Within GW (G0W0@r2SCAN), MnCs2F6 in Fm-3m is found to have a computed minimum direct band gap of 7.09 eV, a computed Eg (with SOC) of 6.99 eV, a magnitude of the valence-band-edge exchange splitting of 1.25 eV, an energy separation between the spin-up and spin-down conduction band minima of 0.08 eV, a Z_VBM of 0.76 and a quasiparticle weight at the conduction band minimum of 0.77.
Rb5CsH6 in C2/m was studied in DFT-HSE06, where its computed minimum direct band gap equals 3.72 eV and its computed Eg (with SOC) equals 3.72 eV.
Sr2ZnO3 in C2/c was studied in DFT-HSE06, where its computed minimum direct band gap equals 4.17 eV and its computed Eg (with SOC) equals 4.17 eV.
PHSF2 in P21/c was studied in r2SCAN+rVV10, where its computed minimum direct band gap equals 4.84 eV.
Within DFT-HSE06, Li2FeF5 in Cmcm is found to have a computed minimum direct band gap of 5.10 eV.
Within DFT-HSE06, C12H20 in P-1 is found to have a computed minimum direct band gap of 5.03 eV and a computed Eg (with SOC) of 5.03 eV.
Within DFT-HSE06, Ti2Ga2O7 in P21/c is found to have a computed minimum direct band gap of 5.07 eV and a computed Eg (with SOC) of 5.03 eV.
Within DFT-HSE06, C9H10ClNO in P-1 is found to have a computed minimum direct band gap of 2.85 eV and a computed Eg (with SOC) of 2.79 eV.